Relaxed structures from a DFT study of Mn on In's site at the P core of the 30° Shockley partial in InP (F-43m)

They can include metastable forms and reference structures, such as a clean host or a free molecule. Learned potentials proposed many of the starting structures, and made any amorphous part.

The defect in the perfect supercell (In287MnP288, charge -1, net moment 5 μB), relaxed in r2SCAN:
576
Lattice="21.7031 -20.4618 0 21.7031 20.4618 0 0 0 16.707" pbc="T T T"
P 21.703 -17.906 -0.001
In 24.113 -17.052 -0.001
P 16.88 -14.496 0
P 24.116 -14.494 0
In 19.292 -13.643 -0.001
In 26.528 -13.639 -0.001
P 12.057 -11.084 0
P 19.293 -11.084 0
P 26.529 -11.082 0
In 14.469 -10.232 0
In 21.705 -10.231 0
P 14.469 -7.673 0
P 21.705 -7.673 0
P 28.948 -7.67 -0.001
In 9.645 -6.82 0
In 16.881 -6.821 0
In 24.119 -6.822 -0.001
P 9.646 -4.262 0
P 16.881 -4.263 0
P 24.118 -4.263 0
In 4.819 -3.41 -0.001
In 12.057 -3.409 0
In 19.294 -3.41 0
P 4.823 -0.852 0
P 12.058 -0.851 0
P 19.292 -0.852 0
P 26.529 -0.854 0
P 33.761 -0.864 -0.001
P 40.992 -0.857 -0.001
In 7.234 0.002 0
In 14.469 0.004 0
In 21.705 0 -0.001
P 7.236 2.559 -0.001
P 14.469 2.56 -0.001
P 21.703 2.558 -0.001
P 28.938 2.555 0
P 36.171 2.554 0
In 9.647 3.417 -0.001
In 16.879 3.417 -0.001
In 24.115 3.41 -0.001
In 31.351 3.406 -0.001
In 38.582 3.406 -0.001
P 9.649 5.972 -0.001
P 24.114 5.968 -0.001
P 31.349 5.966 0
In 19.288 6.827 -0.001
In 26.525 6.82 0
In 33.76 6.818 0
P 26.525 9.378 -0.001
In 21.696 10.233 -0.001
In 28.936 10.23 0
P 28.937 12.789 0
In 24.108 13.64 -0.001
P 24.113 16.199 -0.001
In 21.698 20.458 -0.001
In 34.99 -6.838 2.044
In 20.496 -17.054 2.088
P 20.498 -14.495 2.088
P 27.734 -14.492 2.088
In 15.674 -13.644 2.088
In 22.91 -13.641 2.088
P 15.675 -11.085 2.088
P 22.911 -11.083 2.088
P 30.147 -11.08 2.086
In 10.851 -10.232 2.088
In 18.087 -10.232 2.088
In 25.324 -10.23 2.087
P 10.851 -7.673 2.088
P 18.087 -7.673 2.088
P 25.325 -7.672 2.088
P 32.561 -7.667 2.079
In 13.263 -6.82 2.088
In 20.5 -6.821 2.088
In 27.742 -6.822 2.083
P 6.028 -4.263 2.088
P 13.263 -4.262 2.088
P 20.499 -4.263 2.088
P 27.737 -4.263 2.087
P 34.962 -4.271 2.079
In 8.439 -3.409 2.088
In 15.675 -3.409 2.088
In 22.913 -3.411 2.088
In 30.156 -3.419 2.078
In 37.37 -3.422 2.078
P 1.205 -0.854 2.088
P 8.44 -0.852 2.088
P 15.675 -0.852 2.088
P 22.91 -0.853 2.088
P 30.145 -0.857 2.087
P 37.375 -0.858 2.086
In 3.615 0 2.088
In 10.852 0.004 2.088
In 18.087 0.003 2.088
In 25.324 -0.002 2.087
In 32.56 -0.009 2.083
In 39.784 -0.006 2.086
P 3.618 2.558 2.088
P 10.852 2.56 2.088
P 18.085 2.559 2.087
P 25.321 2.557 2.088
P 32.555 2.553 2.088
P 39.788 2.555 2.088
In 6.029 3.413 2.088
In 13.263 3.418 2.087
In 20.497 3.413 2.088
In 27.733 3.408 2.088
In 34.966 3.406 2.087
P 13.262 5.972 2.086
P 20.496 5.969 2.087
P 27.731 5.967 2.088
P 34.966 5.966 2.088
In 8.444 6.828 2.086
In 15.673 6.832 2.086
In 22.907 6.822 2.088
In 30.143 6.819 2.088
P 15.669 9.384 2.081
P 22.907 9.379 2.087
P 30.143 9.378 2.088
In 10.86 10.242 2.078
In 18.078 10.237 2.088
In 25.317 10.231 2.088
P 18.079 12.792 2.08
P 25.318 12.789 2.087
In 20.486 13.639 2.086
In 27.729 13.641 2.088
P 20.493 16.198 2.086
In 22.902 17.049 2.087
P 21.703 -17.905 4.176
In 24.114 -17.052 4.176
P 16.88 -14.496 4.176
P 24.116 -14.494 4.176
In 19.292 -13.643 4.176
In 26.529 -13.639 4.176
P 12.057 -11.084 4.176
P 19.293 -11.084 4.176
P 26.529 -11.082 4.176
In 14.469 -10.232 4.176
In 21.705 -10.231 4.176
In 28.944 -10.228 4.174
P 14.469 -7.673 4.176
P 21.705 -7.673 4.177
P 28.943 -7.671 4.176
In 9.645 -6.82 4.176
In 16.881 -6.821 4.176
In 24.119 -6.821 4.176
In 31.361 -6.824 4.166
P 9.646 -4.262 4.176
P 16.881 -4.263 4.176
P 24.117 -4.263 4.176
P 31.351 -4.265 4.175
P 38.579 -4.265 4.174
In 4.82 -3.41 4.176
In 12.057 -3.409 4.176
In 19.294 -3.41 4.176
In 26.533 -3.413 4.175
In 33.768 -3.421 4.166
P 4.823 -0.852 4.176
P 12.057 -0.851 4.176
P 19.292 -0.852 4.176
P 26.528 -0.854 4.176
P 33.76 -0.858 4.176
P 40.993 -0.855 4.176
In 7.234 0.002 4.176
In 14.469 0.004 4.176
In 21.705 0 4.176
In 28.942 -0.005 4.175
In 36.171 -0.007 4.174
P 7.235 2.559 4.176
P 14.468 2.56 4.176
P 21.703 2.558 4.176
P 28.938 2.555 4.176
P 36.171 2.554 4.176
In 9.647 3.415 4.176
In 16.88 3.415 4.176
In 24.115 3.41 4.176
In 31.351 3.406 4.176
In 38.582 3.406 4.176
P 9.647 5.971 4.176
P 16.878 5.971 4.175
P 24.114 5.968 4.176
P 31.349 5.966 4.177
In 12.06 6.829 4.175
In 19.289 6.824 4.176
In 26.525 6.82 4.176
In 33.76 6.818 4.176
P 12.058 9.383 4.174
P 19.29 9.38 4.175
P 26.525 9.378 4.176
In 14.472 10.238 4.172
In 21.699 10.232 4.176
In 28.936 10.23 4.176
P 14.463 12.793 4.17
P 21.7 12.79 4.175
P 28.937 12.789 4.176
In 16.875 13.636 4.172
In 24.11 13.641 4.176
P 24.113 16.199 4.176
In 19.285 17.046 4.175
In 21.699 20.459 4.176
In 20.496 -17.054 6.265
P 20.498 -14.495 6.265
P 27.734 -14.492 6.265
In 15.674 -13.644 6.265
In 22.91 -13.641 6.265
P 15.675 -11.085 6.265
P 22.911 -11.083 6.265
P 30.146 -11.081 6.265
In 10.851 -10.232 6.265
In 18.087 -10.232 6.265
In 25.325 -10.23 6.265
P 10.851 -7.673 6.265
P 18.087 -7.673 6.265
P 25.324 -7.672 6.265
P 32.555 -7.67 6.265
In 13.263 -6.82 6.265
In 20.5 -6.821 6.265
In 27.74 -6.822 6.265
In 34.97 -6.824 6.265
P 6.028 -4.263 6.265
P 13.263 -4.263 6.265
P 20.499 -4.263 6.265
P 27.735 -4.263 6.265
P 34.964 -4.264 6.265
In 8.439 -3.409 6.265
In 15.675 -3.409 6.265
In 22.913 -3.411 6.265
In 30.151 -3.416 6.265
In 37.376 -3.418 6.265
P 1.205 -0.853 6.265
P 8.44 -0.852 6.265
P 15.675 -0.851 6.265
P 22.91 -0.853 6.265
P 30.145 -0.855 6.265
P 37.376 -0.856 6.265
In 3.615 0 6.265
In 10.852 0.003 6.265
In 18.087 0.002 6.265
In 25.323 -0.002 6.265
In 32.559 -0.007 6.265
In 39.786 -0.005 6.265
P 3.618 2.558 6.265
P 10.852 2.56 6.265
P 18.085 2.559 6.265
P 25.321 2.557 6.265
P 32.555 2.554 6.265
P 39.788 2.555 6.265
In 6.029 3.413 6.265
In 13.264 3.416 6.265
In 20.497 3.412 6.265
In 27.733 3.408 6.265
In 34.966 3.406 6.265
P 13.263 5.971 6.265
P 20.496 5.969 6.265
P 27.731 5.967 6.265
P 34.966 5.966 6.265
In 8.444 6.826 6.265
In 15.675 6.826 6.265
In 22.907 6.822 6.265
In 30.143 6.819 6.265
P 15.673 9.381 6.265
P 22.907 9.379 6.265
P 30.143 9.378 6.265
In 10.858 10.235 6.265
In 18.083 10.233 6.265
In 25.318 10.231 6.265
P 18.083 12.79 6.265
P 25.319 12.789 6.265
In 20.492 13.639 6.265
In 27.729 13.641 6.265
P 20.495 16.198 6.265
In 22.904 17.05 6.265
P 21.703 -17.905 8.353
In 24.114 -17.052 8.353
P 16.88 -14.496 8.353
P 24.116 -14.494 8.353
In 19.292 -13.643 8.353
In 26.529 -13.639 8.354
P 12.057 -11.084 8.353
P 19.293 -11.084 8.353
P 26.529 -11.082 8.354
In 14.469 -10.232 8.353
In 21.705 -10.231 8.353
In 28.944 -10.228 8.356
P 14.469 -7.673 8.353
P 21.705 -7.673 8.353
P 28.943 -7.671 8.354
In 9.645 -6.82 8.353
In 16.881 -6.82 8.353
In 24.119 -6.821 8.354
In 31.361 -6.824 8.364
P 9.646 -4.262 8.353
P 16.881 -4.263 8.353
P 24.117 -4.263 8.353
P 31.351 -4.265 8.355
P 38.579 -4.265 8.356
In 4.82 -3.41 8.353
In 12.057 -3.409 8.353
In 19.294 -3.41 8.353
In 26.533 -3.413 8.355
In 33.768 -3.421 8.364
P 4.823 -0.852 8.353
P 12.057 -0.851 8.353
P 19.292 -0.852 8.353
P 26.528 -0.854 8.353
P 33.76 -0.858 8.354
P 40.993 -0.855 8.354
In 7.234 0.002 8.353
In 14.469 0.004 8.353
In 21.705 0 8.353
In 28.942 -0.005 8.355
In 36.171 -0.007 8.356
P 7.235 2.559 8.353
P 14.468 2.56 8.354
P 21.703 2.558 8.354
P 28.938 2.555 8.353
P 36.171 2.554 8.354
In 9.647 3.415 8.354
In 16.88 3.415 8.354
In 24.115 3.41 8.353
In 31.351 3.406 8.354
In 38.582 3.406 8.354
P 9.647 5.971 8.354
P 16.878 5.97 8.355
P 24.114 5.968 8.354
P 31.349 5.966 8.353
In 12.06 6.829 8.355
In 19.289 6.824 8.354
In 26.525 6.82 8.353
In 33.76 6.818 8.353
P 12.058 9.383 8.356
P 19.29 9.38 8.354
P 26.525 9.378 8.353
In 14.472 10.238 8.357
In 21.699 10.232 8.354
In 28.936 10.23 8.353
P 14.463 12.793 8.36
P 21.7 12.79 8.355
P 28.937 12.789 8.353
In 16.875 13.636 8.357
In 24.11 13.641 8.354
P 24.113 16.199 8.354
In 19.285 17.046 8.355
In 21.699 20.459 8.354
In 20.496 -17.054 10.442
P 20.498 -14.495 10.442
P 27.734 -14.492 10.442
In 15.674 -13.644 10.442
In 22.91 -13.641 10.442
P 15.675 -11.084 10.442
P 22.911 -11.083 10.442
P 30.147 -11.08 10.444
In 10.851 -10.232 10.442
In 18.087 -10.232 10.442
In 25.324 -10.23 10.443
P 10.851 -7.673 10.442
P 18.087 -7.673 10.441
P 25.325 -7.672 10.442
In 13.263 -6.82 10.442
In 20.5 -6.821 10.442
In 27.742 -6.822 10.447
P 6.028 -4.263 10.442
P 13.263 -4.262 10.442
P 20.499 -4.263 10.442
P 27.737 -4.264 10.442
In 8.439 -3.409 10.442
In 15.675 -3.409 10.442
In 22.913 -3.411 10.442
P 1.205 -0.854 10.442
P 8.44 -0.852 10.442
P 15.675 -0.851 10.442
P 22.91 -0.853 10.442
P 30.145 -0.857 10.442
P 37.375 -0.858 10.444
In 3.615 0 10.442
In 10.852 0.004 10.442
In 18.087 0.003 10.442
In 25.324 -0.002 10.442
In 32.56 -0.009 10.447
In 39.784 -0.006 10.444
P 3.618 2.558 10.442
P 10.852 2.56 10.442
P 18.085 2.559 10.442
P 25.321 2.557 10.442
P 32.555 2.553 10.442
P 39.788 2.555 10.442
In 6.029 3.413 10.442
In 13.263 3.418 10.442
In 20.497 3.413 10.442
In 27.733 3.408 10.442
In 34.966 3.406 10.443
P 13.262 5.972 10.444
P 20.496 5.969 10.442
P 27.731 5.967 10.442
P 34.966 5.966 10.441
In 8.444 6.828 10.444
In 15.673 6.832 10.444
In 22.907 6.822 10.442
In 30.143 6.819 10.442
P 15.669 9.384 10.449
P 22.907 9.379 10.442
P 30.143 9.378 10.442
In 18.078 10.237 10.442
In 25.317 10.231 10.442
P 18.079 12.792 10.449
P 25.319 12.789 10.442
In 20.486 13.639 10.444
In 27.729 13.641 10.442
P 20.493 16.198 10.444
In 22.902 17.049 10.442
P 32.561 -7.667 10.451
In 34.991 -6.838 10.486
P 34.962 -4.271 10.451
In 30.156 -3.42 10.452
In 37.37 -3.422 10.451
In 10.86 10.242 10.451
P 21.703 -17.906 12.53
In 24.113 -17.052 12.53
P 16.88 -14.496 12.53
P 24.116 -14.494 12.53
In 19.292 -13.643 12.53
In 26.528 -13.639 12.531
P 12.057 -11.084 12.53
P 19.293 -11.084 12.53
P 26.529 -11.082 12.53
In 14.469 -10.232 12.53
In 21.705 -10.231 12.53
In 28.944 -10.225 12.535
P 14.469 -7.673 12.53
P 21.705 -7.673 12.53
P 28.948 -7.67 12.531
In 9.645 -6.82 12.53
In 16.881 -6.821 12.53
In 24.119 -6.822 12.53
P 9.646 -4.262 12.53
P 16.881 -4.263 12.53
P 24.118 -4.263 12.53
P 31.36 -4.271 12.532
P 38.575 -4.271 12.538
In 4.819 -3.41 12.53
In 12.057 -3.409 12.53
In 19.294 -3.41 12.53
In 26.534 -3.414 12.532
P 4.823 -0.852 12.53
P 12.058 -0.851 12.53
P 19.292 -0.852 12.53
P 26.529 -0.854 12.53
P 33.761 -0.864 12.531
P 40.992 -0.857 12.531
In 7.234 0.002 12.53
In 14.469 0.004 12.53
In 21.705 0 12.53
In 28.944 -0.005 12.532
In 36.168 -0.008 12.535
P 7.236 2.559 12.53
P 14.469 2.56 12.53
P 21.703 2.558 12.53
P 28.939 2.555 12.53
P 36.171 2.554 12.53
In 9.647 3.417 12.53
In 16.879 3.417 12.53
In 24.115 3.41 12.53
In 31.351 3.406 12.53
In 38.582 3.406 12.531
P 9.649 5.972 12.531
P 16.878 5.972 12.532
P 24.114 5.968 12.53
P 31.349 5.966 12.53
In 12.06 6.84 12.532
In 19.288 6.827 12.53
In 26.525 6.82 12.53
In 33.76 6.818 12.53
P 12.062 9.389 12.538
P 19.287 9.382 12.531
P 26.525 9.378 12.53
In 21.696 10.233 12.53
In 28.936 10.23 12.53
In 14.467 10.287 12.532
P 21.699 12.79 12.532
P 28.937 12.789 12.53
In 16.827 13.624 12.532
In 24.108 13.64 12.53
P 24.113 16.199 12.53
In 19.274 17.043 12.532
In 21.698 20.458 12.53
In 31.38 -6.838 12.573
In 33.787 -3.434 12.573
P 14.421 12.823 12.611
In 20.495 -17.055 14.618
P 20.498 -14.495 14.618
P 27.735 -14.492 14.618
In 15.674 -13.643 14.618
In 22.91 -13.642 14.618
P 15.675 -11.084 14.618
P 22.91 -11.084 14.618
P 30.153 -11.078 14.618
In 10.851 -10.232 14.618
In 18.087 -10.232 14.618
In 25.324 -10.23 14.618
In 32.56 -10.175 14.618
P 10.851 -7.673 14.618
P 18.087 -7.673 14.618
P 25.324 -7.673 14.618
P 32.649 -7.64 14.618
In 13.263 -6.82 14.618
In 20.5 -6.821 14.618
In 27.742 -6.825 14.618
Mn 34.966 -6.821 14.618
P 34.966 -4.364 14.618
P 6.028 -4.263 14.618
P 13.263 -4.262 14.618
P 20.499 -4.263 14.618
P 27.738 -4.265 14.618
In 8.439 -3.409 14.618
In 15.675 -3.409 14.618
In 22.913 -3.411 14.618
In 30.159 -3.421 14.618
In 37.327 -3.434 14.618
P 1.205 -0.854 14.618
P 8.44 -0.852 14.618
P 15.675 -0.852 14.618
P 22.91 -0.853 14.618
P 30.147 -0.858 14.618
P 37.376 -0.864 14.618
In 3.614 0 14.618
In 10.852 0.004 14.618
In 18.087 0.003 14.618
In 25.324 -0.002 14.618
In 32.562 -0.008 14.618
In 39.781 -0.008 14.618
P 3.618 2.558 14.618
P 10.852 2.56 14.618
P 18.085 2.559 14.618
P 25.321 2.557 14.618
P 32.555 2.554 14.618
P 39.788 2.554 14.618
In 6.029 3.414 14.618
In 13.263 3.419 14.618
In 20.497 3.413 14.618
In 27.734 3.408 14.618
In 34.966 3.406 14.618
P 13.263 5.973 14.618
P 20.495 5.97 14.618
P 27.732 5.967 14.618
P 34.966 5.967 14.618
In 8.445 6.831 14.618
In 15.671 6.84 14.618
In 22.906 6.822 14.618
In 30.143 6.819 14.618
P 15.664 9.389 14.618
P 22.906 9.38 14.618
P 30.143 9.378 14.618
In 18.072 10.241 14.618
In 25.316 10.231 14.618
P 18.073 12.794 14.618
P 25.319 12.789 14.618
In 20.478 13.638 14.618
In 27.729 13.641 14.618
P 20.493 16.197 14.618
In 22.901 17.049 14.618
P 14.42 12.823 16.625
In 28.944 -10.225 16.702
In 31.38 -6.838 16.664
P 31.36 -4.271 16.705
P 38.575 -4.271 16.699
In 26.534 -3.414 16.705
In 33.786 -3.434 16.664
In 28.944 -0.005 16.705
In 36.168 -0.008 16.702
P 16.878 5.972 16.705
In 12.06 6.84 16.704
P 12.062 9.389 16.699
P 19.287 9.382 16.705
In 14.467 10.287 16.704
P 21.699 12.79 16.705
In 16.827 13.624 16.704
In 19.274 17.043 16.704
